DFT results

Task: estimate the hybrid DFT (HSE06) result for Rh8Ge (I4/mmm) (-1.5% (110) biaxial strain).
Answer: N(E) within ~0.2 eV of E_F 1.002 states/eV per atom

Task: estimate the DFT (LDA) result for Y2Cr2C3 (C2/m) (+1% (001) biaxial strain).
Answer: N(E) within ~0.2 eV of E_F 0.679 states/eV per atom

Task: estimate the DFT (PBEsol) result for CaCu2Sn2 (C2/m).
Answer: N(E) within ~0.2 eV of E_F 0.359 states/eV per atom, Voigt–Reuss–Hill shear modulus 31.20 GPa, aggregate Young's modulus Y (VRH) 81.52 GPa, VRH Poisson's ratio 0.306, isotropic aggregate V_P 4.146 km s⁻¹ and v_t (polycrystal) 2.191 km s⁻¹

Q: What does HSE12s give for EuMg5 (F-43m)?
A: The N(E) within ~0.2 eV of E_F is 0.506 states/eV per atom, the DOS spin polarization near E_F is -5.85 %, the largest on-site spin moment is 7.081 μB and the structural energy difference relative to the P6/mmm form is 30.82 meV atom⁻¹.

Task: estimate the DFT (r2SCAN) result for UCoGa5 (P4/mmm).
Answer: N(E) within ~0.2 eV of E_F 0.469 states/eV per atom

Task: estimate the DFT (PBEsol) result for Cu2Sb-type MnAlGe (P4/nmm) (-1% uniaxial strain along [100]).
Answer: N(E) within ~0.2 eV of E_F 0.556 states/eV per atom, DOS spin polarization near E_F -44.00 %, largest on-site spin moment 1.805 μB, E_strained − E_unstrained 0.429 meV atom⁻¹ and uniaxial tensile stress (negative in compression) -1.123 GPa
As measured, unstrained MnAlGe (Cu2Sb type, P4/nmm) has an ordered moment of 1.7 μB (for Mn, M(I) site).

Task: estimate the DFT (LDA) result for ZrTiGeSi3 (C2) (+2.4% strain applied along the [001] axis).
Answer: N(E) within ~0.2 eV of E_F 0.359 states/eV per atom, E_strained − E_unstrained 7.806 meV atom⁻¹ and uniaxial tensile stress (negative in compression) 6.733 GPa

Q: What does mBEEF give for Hf5Ga2Ge3 (R-3m)?
A: The N(E) within ~0.2 eV of E_F is 0.434 states/eV per atom.

Q: What does OFR2 give for ZrW2SeS5 (Cm) (lattice fixed to that of ZrHf2SeS5)?
A: The N(E) within ~0.2 eV of E_F is 0.747 states/eV per atom.

Q: What does WC give for Co4CuAl5 (R-3m) (+3% (0001) biaxial strain)?
A: The N(E) within ~0.2 eV of E_F is 0.601 states/eV per atom.

Q: What does DFT (r2SCAN) give for CaAgAs (I41md)?
A: The N(E) within ~0.2 eV of E_F is 0.204 states/eV per atom, the Voigt–Reuss–Hill shear modulus is 14.60 GPa, the aggregate Young's modulus Y (VRH) is 40.52 GPa, the structural energy difference relative to the P63mc form is 103.6 meV atom⁻¹, the VRH Poisson's ratio is 0.388 and the isotropic aggregate V_P is 3.890 km s⁻¹.

Q: What does DFT (PBEsol) give for CdSe (cadmium selenide) (P63/mmc)?
A: The N(E) within ~0.2 eV of E_F is 0.056 states/eV per atom, the Voigt–Reuss–Hill shear modulus is 13.26 GPa, the aggregate Young's modulus Y (VRH) is 37.44 GPa, the second-order elastic constant C11 is 92.30 GPa, the second-order elastic constant C12 is 60.63 GPa and the second-order elastic constant C13 is 54.02 GPa.
Measurements on CdSe (P63mc) find a shear modulus of 15.3 GPa and a Young's modulus of 50 GPa.